Computed values

* diamond cubic Si (Fd-3m), N on Si's site next to Sn on Si's site, net spin 1 μB at charge 0 and 0 μB at charge -1: HSE06 (remark: from an extrapolated curve; such barriers missed their lab check, and real ones can be far lower) classical capture barrier from the configuration-coordinate curves (hole capture at charge -1) 0.40 eV